Calculations on a slab model of the tetragonal HfO2 (110) surface (P42/nmc, free-standing, 6 cation layers) (indexed on a 3.6 × 3.6 × 5.2 Å cell, in-plane lattice relaxed, with areas as cut, bare, held to its symmetry) with r2SCAN+rVV10 (remark: this method missed its lab check; keeps its phase only while its symmetry is held) yield an interlayer relaxation between cation layers 1 and 2 relative to the bulk (numbered from the surface, averaged over both faces) of 3.3 %, an interlayer relaxation between cation layers 2 and 3 relative to the bulk (numbered from the surface, averaged over both faces) of 1.8 % and an interlayer relaxation between cation layers 3 and 4 relative to the bulk (numbered from the surface, averaged over both faces) of 1.2 %.
With r2SCAN+rVV10, we obtain for free-standing TiO2 in the rutile structure (P42/mnm, (001) slab, thickness = 3 cation layers) (bare, held to its symmetry) (remark: this method missed its lab check; keeps its phase only while its symmetry is held) an interlayer relaxation between cation layers 1 and 2 relative to the bulk (numbered from the surface, averaged over both faces) of -8.5 %.
Calculations on a polar o-phase (Pca21) ZrO2 (111) film with 10 layers of metal ions and vacuum on both sides (polar axis c, bare) with r2SCAN+rVV10 (remark: this method missed its lab check) yield a cation interlayer relaxation Δd_1,2 vs. bulk (counted from the P+ surface) of -0.5 %, a cation interlayer relaxation Δd_2,3 vs. bulk (counted from the P+ surface) of 0.8 %, a cation interlayer relaxation Δd_3,4 vs. bulk (counted from the P+ surface) of 0.7 %, a cation interlayer relaxation Δd_4,5 vs. bulk (counted from the P+ surface) of 0.7 %, a cation interlayer relaxation Δd_5,6 vs. bulk (counted from the P+ surface) of 0.7 % and a cation interlayer relaxation Δd_6,7 vs. bulk (counted from the P+ surface) of 0.8 %.
Calculations on an M-phase (P21/c) Hf0.5Zr0.5O2 (100) film with 6 layers of metal ions and vacuum on both sides (Hf and Zr in alternate planes, with 2 NH3 taken up on each face per 27 Å² cell) with r2SCAN+rVV10 (remark: not checked against measurements) yield an interlayer relaxation between cation layers 1 and 2 relative to the bulk (numbered from the surface, averaged over both faces) of -1.5 %, an interlayer relaxation between cation layers 2 and 3 relative to the bulk (numbered from the surface, averaged over both faces) of 0.1 % and an interlayer relaxation between cation layers 3 and 4 relative to the bulk (numbered from the surface, averaged over both faces) of -0.4 %.
Calculations on a substrate-free film of 8 cation layers cut parallel to (11-20) from a wurtzite-type AlN crystal (P63mc) (bare) with r2SCAN+rVV10 (remark: this method missed its lab check) yield an interlayer relaxation between cation layers 1 and 2 relative to the bulk (numbered from the surface, averaged over both faces) of -15.0 %, an interlayer relaxation between cation layers 2 and 3 relative to the bulk (numbered from the surface, averaged over both faces) of 3.9 %, an interlayer relaxation between cation layers 3 and 4 relative to the bulk (numbered from the surface, averaged over both faces) of -1.1 % and an interlayer relaxation between cation layers 4 and 5 relative to the bulk (numbered from the surface, averaged over both faces) of 0.7 %.
With r2SCAN+rVV10, we obtain for free-standing SnO2 in the rutile structure (P42/mnm, (101) slab, thickness = 7 cation layers) (bare) (remark: this method missed its lab check) an interlayer relaxation between cation layers 1 and 2 relative to the bulk (numbered from the surface, averaged over both faces) of -1.7 %, an interlayer relaxation between cation layers 2 and 3 relative to the bulk (numbered from the surface, averaged over both faces) of 0.5 % and an interlayer relaxation between cation layers 3 and 4 relative to the bulk (numbered from the surface, averaged over both faces) of -0.1 %.